Computed values

Task: estimate the PET-OMAD-S+D3(BJ) (machine-learned potential) result for gamma-H₄NBr (ε_[100] = +1.5%, uniaxial) (remark: without LO-TO splitting).
Answer: maximum zone-center phonon frequency (no LO-TO splitting) 3108 1/cm
Experiment gives unstrained H4NBr (phase II, disordered cubic (CsCl type), P-43m) a highest zone-centre phonon of 3135 cm⁻¹ (single crystal, 300 K, F2 N-H stretch (nu3), highest Raman-active fundamental, Raman scattering).